Simulation summary

| Compound | Symmetry | Functional | Bulk modulus [GPa] |
|---|---|---|---|
| CaU2WO10 | P1 | r2SCAN meta-GGA | 84 |
| GdAlSi | I41md | r2SCAN meta-GGA | 90 |